{"formula": "BaMg2Te2S", "sg": "Imm2, No. 44", "xc": "GGA-PBEsol", "excess enthalpy over a mechanical mixture of Immm BaMg2S3 and Immm BaMg2Te3 [meV/atom]": 32.78}